Simulation summary

Q: What does r²SCAN+SOC give for orthorhombic W-Ru-Cu compound W2Ru3Cu3 in Amm2?
A: The volume per atom is 13.4 Å³ per atom.

Q: What does HLE17 give for cubic Rb2MgCdF6 (rubidium magnesium cadmium fluoride) in Fm-3m?
A: The electron effective mass is 0.68 m_0.